Simulation summary

| formula | space group | case | method | result |
|---|---|---|---|---|
| HfS0.222Se1.778 | P-3m1, #164 | chemically disordered alloy | HSE06 hybrid DFT | computed band gap with SOC 1.06 eV; smallest direct gap among the calculated k-points 2.29 eV; computed band gap bowing parameter 0.14 eV |
| Rb2Os3O5Cl7 | C2/c, #15 | - | r2SCAN meta-GGA | computed band gap with SOC 0.00 eV |